Computed values

Within DFT (r2SCAN), Ge incorporated on the Sn sublattice in Ga4O7Sn (Pmn2_1, orthorhombic) (site fraction 1/4) is found to have a lattice parameter a of 12.90 Å, a unit-cell edge length b of 5.326 Å, a length of lattice vector c of 5.070 Å, a ⟨d⟩ from the doped site to its 3 NNs of 1.982 Å and an atomic volume change ΔΩ/Ω_0 of -0.303 %.
Pb incorporated on the Sb sublattice (site 4 of 5) in BeSb2 (C2/c, monoclinic) (with 3.12% lead) was studied in DFT (r2SCAN), where its lattice parameter a equals 11.93 Å, its unit-cell edge length b equals 11.91 Å, its length of lattice vector c equals 9.345 Å, its ⟨d⟩ from the doped site to its 2 NNs equals 2.472 Å and its atomic volume change ΔΩ/Ω_0 equals 0.137 %.